DFT results

According to GGA-PBEsol, CsRbPdCuCl6 (I-4m2) (remark: doubtful: the cell and its end members may not have kept one structure) has an energy relative to the composition-weighted average of Cs2PdCuCl6 and Rb2PdCuCl6 in their I4/mmm forms of 1.825 meV/atom.